First-principles data

- Ta$_2$CO (#156): DFT-r2SCAN V/N 14 A^3/atom